DFT results

Calculations on the (0001) surface of MgPd4Sn2 (R-3m) (14.5 Å film) with optB88-vdW yield an electron work function of 4.59 eV.

With HSE, we obtain for tetragonal CsK2InBr4 (I4/mmm) a crystallographic density Dx of 3.287 g/cm³, a mean distance to the closest neighbouring atom of 3.368 angstrom, an a of 6.900 angstrom, a unit cell dimension c of 13.70 angstrom, a mean K–neighbor distance (6 nearest neighbors) of 3.444 angstrom and a mean Cs–neighbor distance (6 nearest neighbors) of 3.494 angstrom.